Calculated properties

Formula, System, Method, Remark, Result
gas-phase reaction ZnH(NiPr2) → ZnH(NHiPr) + propene, -, PBE0-D3(BJ), not checked against measurements, "enthalpy of activation at 298 K (one step) 254.8 kJ mol⁻¹; entropy change from reactants to transition state at 298 K and 1 bar, one step 0 J/(mol K)"
gas-phase reaction Ru(Me-amd)2(CO)2 → RuH(Me-amd)(CO)2 + CH3NC(CH3)NCH2, "Me-amd: N,N'-dimethylacetamidinate", ωB97M-V//PBE0-D3(BJ), "this method missed its lab check on main-group barriers; the saddle lies below the separated products; a bond opens before this saddle, over an unknown barrier", activation enthalpy at 298 K (one step) 126.8 kJ mol⁻¹
gas-phase silylation Co(tmeda)Cl2 + SiH4 → Co(tmeda)(SiH3)Cl + HCl, tmeda: tetramethylethylenediamine, ωB97M-V//ωB97X-D3(BJ), not checked against measurements, ΔH‡ for the quartet channel at T = 298 K referenced to the isolated reactants 159.7 kJ mol⁻¹
gas-phase reaction Ir(MeCp)(CO)2 + H2 → IrH(CO)2 + MeCpH, -, ωB97M-V//PBE0-D3(BJ), not checked against measurements; the saddle lies below the separated products; oxidative addition wasn't searched, "one-step activation enthalpy at 298 K relative to the separated reactants 163.4 kJ mol⁻¹; ΔG‡ (298 K, 1 bar), one step, relative to separated reactants 200 kJ mol⁻¹; ΔG‡ (500 K, 1 bar), one step, relative to separated reactants 225 kJ mol⁻¹; ΔG‡ (700 K, 1 bar), one step, relative to separated reactants 252 kJ mol⁻¹"
gas-phase reaction Hf(NMe2)4 + H2O → Hf(NMe2)3(OH) + HNMe2, -, CCSD(T)//PBE0-D3(BJ), not checked against measurements; the reactants first form a complex; the barrier from the reactants' complex may be much higher, one-step activation enthalpy at 298 K relative to the separated reactants -26.6 kJ mol⁻¹
the gas-phase reaction SiH2(NMe2)2 → Si(NMe2)2 + H2, -, ωB97M-V//PBE0-D3(BJ), this method missed its lab check, enthalpy of activation at 298 K (one step) 301.8 kJ mol⁻¹; Gibbs activation energy of the one-step reaction at 298 K and 1 bar 300 kJ mol⁻¹; Gibbs activation energy of the one-step reaction at 500 K and 1 bar 298 kJ mol⁻¹; Gibbs activation energy of the one-step reaction at 700 K and 1 bar 297 kJ mol⁻¹
the gas-phase reaction SiMe3(NEt2) + HF → SiMe3F + HNEt2, -, CCSD(T)//PBE0-D3(BJ), not checked against measurements; the barrier from the reactants' complex may be much higher, one-step activation enthalpy at 298 K relative to the separated reactants 20.5 kJ mol⁻¹
gas-phase reaction BiCl3 + H2O → BiCl2(OH) + HCl, -, ωB97M(2)//PBE0-D3(BJ), not checked against measurements; the saddle lies below the separated products; the barrier from the reactants' complex may be much higher, one-step activation enthalpy at 298 K relative to the separated reactants 35.7 kJ mol⁻¹
gas-phase reaction Ga(tBu)3 + HF → Ga(tBu)2F + isobutane, -, r2SCAN-D4//PBE0-D3(BJ), not checked against measurements; the barrier from the reactants' complex may be much higher, one-step activation enthalpy at 298 K relative to the separated reactants -10.7 kJ mol⁻¹
MoO2Br2 + SiH3N(CH3)2 → MoO2(N(CH3)2)Br + SiH3Br metathesis in the gas phase, -, ωB97M-V//ωB97X-D3(BJ), not checked against measurements, activation enthalpy at 298 K relative to the separated reactants on the singlet surface 23.3 kJ mol⁻¹
gas-phase reaction Pt(acac)2 + H2 → PtH(acac) + Hacac, acac: acetylacetonato, ωB97M-V//PBE0-D3(BJ), not checked against measurements; the saddle lies below the separated products; oxidative addition wasn't searched, "one-step activation enthalpy at 298 K relative to the separated reactants 134.3 kJ mol⁻¹; ΔG‡ (298 K, 1 bar), one step, relative to separated reactants 159 kJ mol⁻¹; ΔG‡ (500 K, 1 bar), one step, relative to separated reactants 176 kJ mol⁻¹; ΔG‡ (700 K, 1 bar), one step, relative to separated reactants 194 kJ mol⁻¹"
the gas-phase reaction Ge2H6 + HF → GeH3F + GeH4, -, r2SCAN-D4//PBE0-D3(BJ), not checked against measurements; the barrier from the reactants' complex may be much higher, one-step activation enthalpy at 298 K relative to the separated reactants 158.7 kJ mol⁻¹
gas-phase abstraction Ru(cymene)(tmm) + OH → Ru(cyclo[C(C(CH3)2)CHCHC(CH3)CHCH])(tmm) + H2O, "cymene: p-cymene, tmm: trimethylenemethane", PBE0-D3(BJ)//ωB97X-D3(BJ), the same calculation in ωB97M-V missed its lab check on activation energies, activation enthalpy at 298 K relative to the separated reactants on the doublet surface -42.8 kJ mol⁻¹
homogeneous gas reaction in which RuCl2(CO)2 oxidatively adds NH3 to afford RuH(NH2)Cl2(CO)2, -, r2SCAN-D4//ωB97X-D3(BJ), the same calculation in ωB97M-V missed its lab check on activation energies, activation enthalpy at 298 K relative to the separated reactants on the singlet surface 67.0 kJ mol⁻¹
gas-phase reaction Te(tBu)2 + HF → Te(tBu)F + isobutane, -, ωB97M(2)//PBE0-D3(BJ), not checked against measurements; the barrier from the reactants' complex may be much higher, one-step activation enthalpy at 298 K relative to the separated reactants 206.3 kJ mol⁻¹
the gas-phase reaction Hf(OEt)4 + HF → HfF(OEt)3 + EtOH, -, r2SCAN-D4//PBE0-D3(BJ), not checked against measurements; the saddle lies below the separated products; the reactants first form a complex; the barrier from the reactants' complex may be much higher, one-step activation enthalpy at 298 K relative to the separated reactants -53.3 kJ mol⁻¹
gas-phase reaction SiCl3(CH2CH2CH3) + Si(NH2)(OSiH3)3 → Si(OSiH3)3(NHSiCl2(CH2CH2CH3)) + HCl, second reactant: a molecular model of an amino group on oxide; surface modeled: silicon oxynitride, ωB97M-V//ωB97X-D3(BJ), not checked against measurements, activation enthalpy at 298 K relative to the separated reactants on the singlet surface 40.6 kJ mol⁻¹
gas-phase reaction ZnCl(NHtBu) → ZnCl(NH2) + Me2C=CH2, -, CCSD(T)//PBE0-D3(BJ), not checked against measurements, enthalpy of activation at 298 K (one step) 278.3 kJ mol⁻¹
gas-phase ligand-exchange reaction AlH(CH3)2 + SiH2I2 → Al(CH3)2I + SiH3I, -, r2SCAN-D4//ωB97X-D3(BJ), not checked against measurements, activation enthalpy at 298 K relative to the separated reactants on the singlet surface -15.3 kJ mol⁻¹
gas-phase oxidative addition WCp2 + CH3OH → WH(CH3O)Cp2, -, PW6B95-D3(BJ)//ωB97X-D3(BJ), the same calculation in ωB97M-V missed its lab check on activation energies; strong spin-orbit coupling is left out, ΔH‡(298 K) relative to separated reactants on the triplet surface 100.0 kJ mol⁻¹
gas-phase protolysis Mo(N(CH3)2)4 + HCl → Mo(N(CH3)2)3Cl + HN(CH3)2, -, ωB97M-V//ωB97X-D3(BJ), this method missed its lab check on activation energies, activation enthalpy at 298 K relative to the separated reactants on the singlet surface -6.7 kJ mol⁻¹
gas-phase reaction PEt3 + NH3 → PEt2(NH2) + C2H6, -, CCSD(T)//PBE0-D3(BJ), not checked against measurements; the barrier from the reactants' complex may be much higher, one-step activation enthalpy at 298 K relative to the separated reactants 291.3 kJ mol⁻¹
gas-phase ligand-exchange reaction In(CH3)3 + SiH2I2 → In(CH3)2I + SiH2ICH3, -, PBE0-D3(BJ)//ωB97X-D3(BJ), not checked against measurements, activation enthalpy at 298 K relative to the separated reactants on the singlet surface 54.4 kJ mol⁻¹
gas-phase reaction Al(CH3)3 + B(OH)(OSiH3)2 → Al(OB(OSiH3)2)(CH3)2 + CH4, second reactant: a molecular model of boron's hydroxyl; surface modeled: silica, r2SCAN-D4//ωB97X-D3(BJ), not checked against measurements, activation enthalpy at 298 K relative to the separated reactants on the singlet surface -29.6 kJ mol⁻¹
gas-phase reaction Y(NEtMe)3 → YH(NEtMe)2 + MeN=CHMe, -, ωB97M-V//PBE0-D3(BJ), not checked against measurements; the saddle lies below the separated products, enthalpy of activation at 298 K (one step) 83.0 kJ mol⁻¹; Gibbs activation energy of the one-step reaction at 298 K and 1 bar 82 kJ mol⁻¹; Gibbs activation energy of the one-step reaction at 500 K and 1 bar 81 kJ mol⁻¹; Gibbs activation energy of the one-step reaction at 700 K and 1 bar 79 kJ mol⁻¹
gas-phase reaction Pt(MeCp)Me3 + H2 → PtHMe3 + MeCpH, -, ωB97M(2)//PBE0-D3(BJ), not checked against measurements; the saddle lies below the separated products; oxidative addition wasn't searched, one-step activation enthalpy at 298 K relative to the separated reactants 176.7 kJ mol⁻¹
the gas-phase reaction GeBr4 + H2S → GeBr3(SH) + HBr, -, PBE0-D3(BJ), not checked against measurements; the barrier from the reactants' complex may be much higher, "one-step activation enthalpy at 298 K relative to the separated reactants 109.1 kJ mol⁻¹; ΔS_act at 298 K, 1 bar (one step, reactants at infinite separation) -137 J/(mol K)"
the gas-phase reaction TeHEt → TeH2 + C2H4, -, ωB97M-V//PBE0-D3(BJ), not checked against measurements; spin-contaminated, enthalpy of activation at 298 K (one step) 214.5 kJ mol⁻¹; Gibbs activation energy of the one-step reaction at 298 K and 1 bar 207 kJ mol⁻¹; Gibbs activation energy of the one-step reaction at 500 K and 1 bar 203 kJ mol⁻¹; Gibbs activation energy of the one-step reaction at 700 K and 1 bar 199 kJ mol⁻¹
the gas-phase abstraction IrCl3 + H → IrCl2 + HCl, -, CCSD(T)//ωB97X-D3(BJ), "the same calculation in ωB97M-V missed its lab check on activation energies; strong spin-orbit coupling is left out; its basis overbinds saddles with such heavy atoms, so the barrier is probably too low", ΔH‡ for the quartet channel at T = 298 K referenced to the isolated reactants -163.4 kJ mol⁻¹
gas-phase reaction Al(C2H5)I2 → AlHI2 + C2H4, -, RPBE//PBE0-D3(BJ), the same calculation in ωB97M-V missed its lab check on main-group barriers, activation enthalpy at 298 K (one step) 135.4 kJ mol⁻¹
gas-phase reaction Ge(hfac)2 + H2O → Ge(OH)(hfac) + Hhfac, hfac: hexafluoroacetylacetonato, PBE0-D3(BJ), not checked against measurements; the saddle lies below the separated products; the reactants first form a complex; the barrier from the reactants' complex may be much higher, "one-step activation enthalpy at 298 K relative to the separated reactants -13.1 kJ mol⁻¹; ΔS_act at 298 K, 1 bar (one step, reactants at infinite separation) -157 J/(mol K)"
gas-phase reaction TiCl3(NHiPr) → TiCl3(NH2) + propene, -, ωB97M(2)//PBE0-D3(BJ), not checked against measurements, enthalpy of activation at 298 K (one step) 266.3 kJ mol⁻¹